{"formula": "[MnF4]2− in water", "case": "tetrahedral, sextet", "xc": "ωB97M-V/SMD//B3LYP-D4 with no outer waters", "q_IAO(Mn) [e]": 1.45, "average IAO charge per F ligand [e]": -0.86, "electron spin population at the manganese centre": 4.75}
{"formula": "[Mn(C3H4N2)(H2O)5]2+ cation in aqueous media", "case": "octahedral, sextet, ligand bound by 1 ring N, protonated at ring N; ligand, in any protonation state: imidazole", "xc": "ωB97M-V/SMD//B3LYP-D4 with no outer waters", "q_IAO(Mn) [e]": 1.46, "intrinsic atomic orbital charge on the imidazole ligand [e]": 0.13, "average H2O ligand charge (IAO) [e]": 0.08, "most positive IAO partial charge among the hydrogen atoms [e]": 0.433, "electron spin population at the manganese centre": 4.81}